Simulation summary

We ran DD-PBE0 on HSE06 geometries on a vanadium-on-Si substitution neighboring the F interstitial in 4H-SiC (4H polytype, charge -2, spin 1, on the hexagonal site of Si, about Cs symmetry, nucleus: Si with 4 C at 1.81 to 1.91 Å, 3.1 Å from the atom with the most spin, mean of 2 alike) and found that its Voronoi spin population of the atom is 0.006 electrons.